Ga2TeSe in P-6m2, +2.4% uniaxial strain along [11-20] / vdW-DF2 / lowest optical phonon at the zone centre (negative if imaginary) 16.21 cm⁻¹
AlGaLi₂O₄ in I4̄, #82 / r²SCAN (remark: without LO-TO splitting) / highest zone-center phonon 736 cm⁻¹
Ti4Cr in I4/m, on the lattice of V4Cr / GGA-PBEsol / lowest optical phonon at the zone centre (negative if imaginary) 109.5 cm⁻¹
B₄VY in P6/mmm, #191 / r²SCAN (remark: without LO-TO splitting) / highest zone-center phonon 786 cm⁻¹